Simulation summary

[DFT-r2SCAN] Tl2Sr3Pb2F12 in C2/m: mass per unit volume = 6.18 g/cm3, energy relative to competing phases = 23 meV per atom, atomization energy per atom = 4.54 eV/atom
[our DFT code (PBE, frozen lattice)] Al displaced from its lattice site in GaAs at +1% strain: displacement energy Ed = 7.43 eV, electron threshold energy for knock-on displacement = 84.4 keV, Frenkel energy = 6.26 eV, activation energy for return = 1.17 eV
[DFT-HSE06] Cs2SeBr6 in Fm-3m: theoretical VBM–CBM gap = 2.47 eV
[DFT-r2SCAN] Na2LiLaV2O8 in P-3m1, trigonal: E_form = -2.74 eV/atom
[r2SCAN+rVV10] LiLu2Ru in Fm-3m, cubic, (111) facet: workfunction = 2.84 eV
[DFT-PBE] FeCo3Ni2 in Pmm2: mass per unit volume = 8.79 g/cm3, energy relative to competing phases = 36 meV per atom, atomization energy per atom = 4.93 eV/atom, density of states at the Fermi energy = 1.02 per eV per atom
[VASP (PBEsol, Makov-Payne)] 3-fold coordinated VO with a neighboring Ge atom in ZrO2 for Δμ(O) = −3 eV: trap depth of the first electron = 1.48 eV, relaxation energy E_rel of the first electron = 1.27 eV, optical ionisation energy of the first captured electron = 2.75 eV, Eb = 0.510 eV
[DFT-r2SCAN] neodymium dioxymonocyanamide (Nd2O2(CN2)) in P-3m1, trigonal (remark: 4f moments left out): magnetic moment = 0.00 Bohr magnetons per atom
[r2SCAN+rVV10] KRaAs in F-43m, (110) surface: surface energy σ = 0.47 J/m2
[r2SCAN+D4] CuAlTe2 in Pmc21: magnetic moment = 0.00 Bohr magnetons per atom
[DFT-PBEsol] lead(II) sulfate (PbSO4) in I4_1/a, tetragonal: mass per unit volume = 6.39 g/cm3 [expt.: PbSO4 (anglesite, Pnma): density 6.38 g/cm³ (specific gravity)]
[DFT-PBEsol] Al3GaAs4 on −1%-strained GaAs (cation first): absolute value of the barrier strain = 1.20 %
[r2SCAN+rVV10] GdOI in P4/nmm, tetragonal: E_form = -3.00 eV/atom
[r2SCAN+rVV10] trigonal cesium bismuth bromide: E_form = -1.42 eV/atom
[r2SCAN+rVV10] Zn3Te2I2 in I-42d: E_form = -0.59 eV/atom
[DFT-r2SCAN] Cs3IrF6 in C2/m, monoclinic: magnetic moment = 0.00 Bohr magnetons per atom